| Formula | Case | Method | Remark | Result |
|---|---|---|---|---|
| isolated neutral Bi–Bi atom pair | lowest electronic state found, head-on collision, by centre-of-mass energy | scalar-relativistic Hartree-Fock | not checked against measurements | distance of closest approach (at 1000 eV) 0.838 Å; distance of closest approach (at 3000 eV) 0.621 Å |
| polar o-ZrO2 co-doped on the cation sublattice with Y (6.25%) and Ta (6.25%) | clamped to the polar phase's (001) plane at -2% biaxial strain, in its own lowest orientation, one quasi-random Zr28Y2Ta2O64 cell | r²SCAN+rVV10 | - | effective coordination number of O 3.3; mean bond length of O 2.139 Å |